{"formula": "a bilayer of α-In2Se3-type Al2Te3 (fourfold side down) on α-In2Se3-type Al2Te3 (fourfold side up) in AcBbA AcCbA stacking", "case": "sites lettered from the bottom, anions in capitals", "xc": "HSE06-D3(BJ) on r2SCAN+rVV10 geometries", "remark": "not checked against measurements; sensitive to the layer spacing, which this method didn't relax", "energy relative to AcBbA BaAcB stacking [meV per unit cell]": 139.04}